DFT results

1. KBaPbNbO₆ (F-43m): GGA-PBEsol K0 145 GPa
2. KNaSe (P4/nmm): DFT-LDA K0 24 GPa
3. Ta2AuAg (Pmmm): MACE-MPA-0 (machine-learned potential) K0 183 GPa
4. ordered Mg₀.₈Zn₀.₂O (R-3m): rigid-ion Morse (force field) K0 172 GPa